First-principles data

Sr₃FeSbO₇ in I4mm by r2SCAN+U -> E_form -2.54 eV atom⁻¹
GaZrSe3 in P3m1 by r2SCAN+rVV10 -> E_form -1.21 eV atom⁻¹
WMnB2 in I-4m2 by r2SCAN -> E_form -0.43 eV atom⁻¹
ZrOTe in Cmcm by r2SCAN+rVV10 -> E_form -2.39 eV atom⁻¹
Cs₂AgBi in Cmme by HSEsol -> E_form -0.34 eV atom⁻¹
NiFe2OF6 in C2/c by r2SCAN+U -> E_form -2.33 eV atom⁻¹
Cs₃CuPb₂Ge₂ in Pmmn by r2SCAN+rVV10 -> E_form -0.24 eV atom⁻¹
Be₇Nb₂MoN₁₀ in Cm by r2SCAN -> E_form -1.01 eV atom⁻¹
Zr3Ti2Al3 in P63/mcm by r2SCAN -> E_form -0.41 eV atom⁻¹
SrGaSn in P63/mmc by PBE -> E_form -0.55 eV atom⁻¹
MgCd₂WO₆ in R3 by r2SCANh -> E_form -2.06 eV atom⁻¹
iron tetrachloride in P2/m by r2SCAN+rVV10 -> E_form -0.83 eV atom⁻¹
NaCu2VSe4 in P-42m by r2SCAN -> E_form -0.73 eV atom⁻¹
LaBi3O4Te2 in C2/m by r2SCAN+D4 -> E_form -1.58 eV atom⁻¹
TlCu(SO4)(OH) in P21/m by r2SCAN+rVV10 -> E_form -1.25 eV atom⁻¹
CsP₂O₄N in Pmn2₁ by r2SCAN -> E_form -2.01 eV atom⁻¹
Li₂FeTeO₆ in P1 by r2SCAN+U -> E_form -1.60 eV atom⁻¹
Ba₃Au in P6₃22 by r2SCAN -> E_form -0.44 eV atom⁻¹
TiNi₂Be in Fm3̄m by r2SCAN -> E_form -0.40 eV atom⁻¹
Ba₂InBSe₅ in Pmc2₁ by PBE -> E_form -1.16 eV atom⁻¹
ZrIn₄ in Cmmm by r2SCAN -> E_form -0.19 eV atom⁻¹
SrPtO3 in Cmcm by vdW-DF3-opt2 -> E_form -1.74 eV atom⁻¹
α-gadolinium sesquisulfide by HSE06 -> E_form -2.27 eV atom⁻¹
CdNiVO₄ in Imma by r2SCAN -> E_form -1.81 eV atom⁻¹
Tl₂CuBeCl₆ in P2₁/m by r2SCAN+rVV10 -> E_form -1.24 eV atom⁻¹
CsNiO₃ in P6₃/mmc by r2SCAN+U -> E_form -0.91 eV atom⁻¹
SrHgHf₂O₆ in R32 by r2SCAN+rVV10 -> E_form -3.07 eV atom⁻¹
YInO2 in P63/mmc by PBE -> E_form -2.31 eV atom⁻¹
RuO(SO₄) in C2/c by r2SCAN -> E_form -1.22 eV atom⁻¹
RbScCl₃ in Pnma by r2SCAN -> E_form -2.21 eV atom⁻¹
orthorhombic silver selenide by HSEsol -> E_form -0.15 eV atom⁻¹ [lab value: formation enthalpy -9 kcal/mol (298 K)]
RbCr2F6 in P21/c by r2SCAN+U -> E_form -2.99 eV atom⁻¹